Calculated properties

formula  symmetry  functional  bulk modulus [GPa]
CdOs2ZrSc2  P-3m1, trigonal  DFT-r2SCAN  146
InAsSe  P21/m, monoclinic  r2SCAN+rVV10  31
Au7Ag3  C2/m, monoclinic  DFT-r2SCAN  138
Ca3Na2Cl8  R-3m, rhombohedral  DFT-r2SCAN  20
CuSbF6  Fm-3m, cubic  DFT-r2SCAN  61
MgPb2O5  Cmcm, orthorhombic  DFT-r2SCAN  117
Pt4Cu3Sb  I4/mmm  DFT-r2SCAN  203
Sr3CaRu2O9  P21/c  DFT-r2SCAN  138
Al4W11  P-1, triclinic  DFT-r2SCAN  256
LaCuSb2  P4/nmm  r2SCAN+rVV10  73
Sc5N4  R-3m, rhombohedral  DFT-r2SCAN  154
Hf2CS MAX phase  -  r2SCAN+rVV10  188